{"formula": "glassy InGaZnO4", "case": "O atom (bonded to 2 In and 2 Zn; 2.89 Å from the defect) at interstitial H (charge -1; as H on metal; nearest metals Zn at 1.8 Å, In at 1.8 Å, In at 2.6 Å, In at 3.2 Å and Ga at 3.3 Å)", "xc": "r2SCAN", "remark": "such values missed their lab check; a learned potential made the glass; usually not the lowest form at this charge; includes a lasting rearrangement of the glass; the sign means little, as η is near 1", "quadrupole coupling C_Q of ¹⁷O [MHz]": 3.48, "field-gradient asymmetry η": 0.94}